First-principles data

| Formula | Case | Functional | ⁶⁹Ga nuclear quadrupole coupling eQV_zz/h [MHz] | Integrated spin magnetization in the atom's Voronoi volume [electrons] |
|---|---|---|---|---|
| wurtzite GaN | N interstitial, charge 0, spin 1/2, about Cs symmetry, nucleus: Ga with 4 N at 1.88 to 1.94 Å, 1.88 Å from the atom with the most spin | DD-PBE0 on HSE06 geometries | 20.7 | -0.003 |